DFT results

At the GFN1-xTB (tight binding) level, Ge$_{2}$SiSn (Cm) shows a transverse speed of sound in a polycrystal of 2.452 km/s and an elastic Debye temperature of 278.9 K.
According to PBEsol, a neutral Sn vacancy in Ba3ZrSn2O9 (P4/mmm) (30-atom cell) has a net spin moment of the cell of 3.999 μB and a largest spin moment on one atom of 0.438 μB.
At the PBE level, the (11-20) surface of Sr2N (R-3m) (7.7 Å film) shows a surface energy of 0.5 J/m2.
According to PBEsol, a Pb dopant on a Bi site (PbBi) (4-fold site) in Bi$_{3}$Pt$_{2}$ (P6$_{3}$/mmc) (16.7% Pb doping) has a lattice constant a of 4.621 Å, a lattice constant c of 13.18 Å, a mean distance from the doped site to its 4 nearest neighbours of 2.836 Å and a change in volume per atom of -0.389 %.